DFT results

| crystal | space group | functional | result |
|---|---|---|---|
| Al4CuIr3Y2 | P-4m2 | DFT-r2SCAN | yttrium electric field gradient (Vzz) 5.30 ×10²¹ V/m²; asymmetry parameter of the electric field gradient at Y 0.21; copper electric field gradient (Vzz) 3.38 ×10²¹ V/m²; asymmetry parameter of the electric field gradient at Cu 0.00; Cu NQCC (absolute value) 18.0 MHz; highest ν_NQR(Cu) 9.00 MHz |
| TiTaCAs | P63mc | DFT-r2SCAN | titanium electric field gradient (Vzz) 0.65 ×10²¹ V/m²; asymmetry parameter of the electric field gradient at Ti 0.00; Ti NQCC (absolute value) 3.90 MHz; highest ν_NQR(Ti) 0.837 MHz; tantalum electric field gradient (Vzz) -2.19 ×10²¹ V/m²; asymmetry parameter of the electric field gradient at Ta 0.00 |